We ran PBE0@PBE on caesium silver indium chloride double perovskite (Fm-3m) (under 1.5 GPa pressure) and found that its theoretical band gap is 3.1 eV. Experiment gives PbBr2 (Pnma) a density of 6.68 g/cm³. When PbBr2 (P-3m1) is calculated with rev-vdW-DF2, the density is 5.753 g/cm³, the mean distance to the nearest neighbour is 3.058 Å, the lattice constant a is 4.414 Å, the lattice constant c is 6.278 Å and the mean distance from the Br site to its 3 nearest neighbours is 3.058 Å. When ZrNI (R-3m) is calculated with r2SCAN+rVV10, the hole mass (harmonic mean over directions) is 0.676 m_e. When CaCr<sub>2</sub>PAs (I4mm) is calculated with LDA (remark: doubtful: it includes the strain energy of another functional's geometry), the formation energy is -0.6 eV per atom. When Sb<sub>10</sub>Te<sub>3</sub> (R-3m) (+3% biaxial strain parallel to (0001)) is calculated with LAK, the density of states within about 0.4 eV of the Fermi level is 0.212 states/eV per atom. We ran SevenNet-l3i5 (machine-learned potential) on AuCdSn<sub>2</sub> (P-6m2) and found that its shear modulus (Hill average) is 6.95 GPa, its Young's modulus (Hill average) is 19.95 GPa, its elastic constant C11 is 61.79 GPa, its elastic constant C12 is 53.48 GPa, its elastic constant C13 is 41.79 GPa and its elastic constant C33 is 64.97 GPa. When Ba<sub>2</sub>SI<sub>2</sub> (Ibam) (under uniaxial strain of +3% in the [010] direction) is calculated with PET-MAD-S 1.6 (machine-learned potential), the energy relative to the unstrained cell is 3.136 meV/atom and the uniaxial stress, positive in tension is 0.725 GPa. We ran WC on cubic niobium mononitride and found that its density of states within about 0.2 eV of the Fermi level is 0.479 states/eV per atom and its mean Fermi velocity is 8.431 10⁵ m/s. We ran PBE on YbNi2SiGe (I4mm) (+4.5% shear strain between [100] and [001]) and found that its mean distance to the nearest neighbour is 2.446 Å, its shortest distance from Si to its first shell of neighbours is 2.279 Å and its longest distance from Si to its first shell of neighbours is 2.527 Å. When alpha-tantalum metal (strained +2.25% in shear between [110] and [001]) is calculated with PBE, the mean distance to the nearest neighbour is 2.844 Å, the shortest distance from Ta to its first shell of neighbours is 2.844 Å and the longest distance from Ta to its first shell of neighbours is 2.905 Å. When Hg<sub>11</sub>Ga<sub>4</sub>P<sub>4</sub>Cl<sub>16</sub> (C2/m) (uniaxially strained by +2% along [001], zero transverse strain) is calculated with LDA, the mean distance to the nearest neighbour is 2.270 Å, the shortest distance from Ga to its first shell of neighbours is 2.132 Å and the longest distance from Ga to its first shell of neighbours is 2.188 Å. We ran PBE on Be<sub>2</sub>LuN<sub>2</sub>Cl (P-6m2) (remark: without LO-TO splitting) and found that its highest zone-center phonon is 807 cm⁻¹. We ran r²SCAN on Co<sub>3</sub>Mn (Pm-3m) (remark: doubtful) and found that its density of states within about 0.2 eV of the Fermi level is 1.887 states/eV per atom and its mean Fermi velocity is 2.223 10⁵ m/s. When lead zirconium oxide (PbZrO<sub>3</sub>) (P4mm) (ε<sub>biax</sub> = +2% in the (001) plane, all other strains zero) is calculated with r2SCAN+rVV10, the electron effective mass is 0.35 electron masses. When WHfO<sub>4</sub> (Cmmm) (+2.4% biaxial strain parallel to (001)) is calculated with PBE, the volume is 12 Å³ per atom. When SrPbCl4 (R-3m) is calculated with PBEsol, the electron effective mass is 0.76 electron masses.